Computed values

crystal	space group	system	theory	result
Mg3MoN4	I-42m, tetragonal	-	AFQMC on cohesion (with the RPA's size correction)	AFQMC atomization energy per atom 4.69 eV/atom; correlation share of E_coh 53.5 %
SrCaO2	P4/mmm, tetragonal	(110) surface	r2SCAN meta-GGA	surface energy γ 0.61 J m⁻²
UNbC2	R-3m, rhombohedral	-	r2SCAN meta-GGA	magnetic moment 0.00 μB per atom
NbRh	P4/mmm, tetragonal	-	r2SCAN+rVV10	magnetic moment 0.00 μB per atom